DFT results

crystal; case; method; remark; energy required for removal at the least strongly held site found, any ligands being taken from the surface [eV]
initially clean Cu2O(111) with 14.5 adsorbed HCl molecules per nm²; removal of one surface atom as CuCl(g), 1.24 nm² slab cell; rev-vdW-DF2//r2SCAN+rVV10; "not checked against measurements; a rebuilt layer, which a real surface needn't reach; an upper bound"; 2.10
SrO-terminated tetragonal SrTiO3(001), initially bare, with 7.4 O per nm² each replaced by 2 F; removal of one surface atom as SrF2(g), 1.21 nm² slab cell; RPBE//r2SCAN+rVV10; "not checked against measurements; a rebuilt layer, which a real surface needn't reach; an upper bound"; 3.07
clean Ir(100) surface after uptake of 13.6 F atoms/nm²; removal of one surface atom as IrF(g), 1.18 nm² slab cell; rev-vdW-DF2//r2SCAN+rVV10; "not checked against measurements; an upper bound"; 6.75
α-Al2O3(0001) bearing 15.3 bridging OH groups per nm², after uptake of 2.9 HCl per nm²; removal of one surface atom as AlCl3(g), 1.37 nm² slab cell; rev-vdW-DF2//r2SCAN+rVV10; "not checked against measurements; an upper bound"; 3.81